r2SCAN+rVV10 predicts that the etch step (*O)SiF3 + NF3(g) → *ONF2 + SiF4(g) (NF3 breaking the last Si-O back bond; once the site has reacted with 1 HF) on amorphous SiO2 with 4.1 F per nm² (at the Si that starts bonded to F at 1.56, F at 1.57, F at 1.57 and O at 1.61 Å, whose 1.61 Å bond breaks, 1.45 nm² cell) (remark: one edge is a state of the slab's back; one patch of a glass that a learned potential made; one site of one small amorphous model; the surface is metastable, as it has a lower form) has a slab LUMO energy vs. vacuum after reaction, with any gas-phase product removed of -2.49 eV.

HSE06-D3(BJ)//r2SCAN+rVV10 gives the etch step (*Ge)SiHCl2 → *GeH + SiCl2(g) (SiCl2 leaving) on H-Ge(111) surface with each top Ge atom singly terminated (1.25 nm² supercell) (remark: its k-points omit Γ, so the gap may be too wide) a slab LUMO energy vs. vacuum after reaction, with any gas-phase product removed of -3.05 eV.